Computed values

HSE06 predicts that Zn on Ga's site next to a vacancy of N in wurtzite GaN (P63mc) (charge +1, spin 1/2, about Cs symmetry, nucleus: Ga with 4 N at 1.93 to 2.00 Å, 5.28 Å from the atom with the most spin, mean of 2 alike) (remark: this charge is never the stable one) has a nuclear quadrupole coupling constant (NQCC) of gallium-69 of 15.9 MHz, an asymmetry parameter of the electric-field-gradient (EFG) tensor of 0.35, an integrated spin magnetization in the atom's Voronoi volume of 0.004 electrons, a spin-up minus spin-down s occupation in the atom's PAW sphere of 0.001 electrons, a p-projected spin magnetization within the atom's PAW sphere of 0.002 electrons and a d-orbital spin population in the atom's PAW sphere of 0.001 electrons.